DFT results

At the r²SCAN level, Ni₅IrZn₄ [P4/mmm] shows a cell volume per atom of 12 Å3/atom.

At the r²SCAN+U level, LiMnFeF₆ [P321] shows a cell volume per atom of 11 Å3/atom.